crystal, space group, system, functional, remark, result
Li₃Hg₂In₃Se₃S₅, P1, -, HLE16, -, m_e* 0.34 m_0
Cs₄TeSe₅, Cm, -, mBJ, -, reciprocal of the direction-averaged inverse hole effective mass 3.635 m_0
Ba₃SrMg₂Si₄O₁₄, Cm, -, r2SCAN, -, m_e* 0.47 m_0
BaRhIn₂, -, "(001) film, ca. 8 Å thick", HSE06, -, WF 3.54 eV
Sc₂C₃N₆, R32, -, r2SCAN+rVV10, doubtful, m_e* 0.97 m_0
Si3C, P-3m1, -, LAK, -, electronic DOS in a window of about ±0.4 eV centered on the Fermi energy 0.124 states/eV per atom
In₃Se₄, R3̄m, "sheet, 2L", LDA, doubtful, cleavage energy E_cl 0.18 J m-2
Ir₃Rh₅Co₈, P3m1, -, r2SCAN+rVV10, doubtful: it includes the strain energy of another functional's geometry, ΔE_f 0.05 eV per atom
K₂HOBr(100) slab, P2₁/m, t_film = 19.0 Å, HSE06, -, ionization energy 5.57 eV
Ti₅Pt₄Pd(110) slab, P4/mmm, t_film = 7.9 Å, r2SCAN+D3(BJ)-ATM+SOC, -, WF 4.08 eV
MgSc₄RuGa₂, R3̄m, "neutral missing Sc atom (14-fold site), 32-atom simulation cell, with respect to the elemental phases", MACE-MPA-0 (machine-learned potential), -, E_f 2.46 eV
Ca₃W₂N₆(101) slab, I4/mmm, t_film = 7.6 Å, r2SCAN, -, ionization energy 4.40 eV
MnPt₂Cu₆(100) slab, C2/m, t_film = 10.5 Å, r2SCAN, not the ground state, WF 4.28 eV
Sn₂SSe₃, Cm, "sheet, 1-layer", PET-OMAD-S (machine-learned potential), doubtful: it includes the strain energy of another functional's geometry, ΔE_f -0.35 eV per atom
dizirconium silicide (Zr₂Si), P6̄2m, "(101̄0)-oriented surface, t_film = 12.7 Å", AM05, -, WF 2.96 eV
SrAgZnSi₂(100) slab, I4̄m2, t_film = 4.3 Å, r2SCAN+D3(BJ), -, surface energy 1.18 J m-2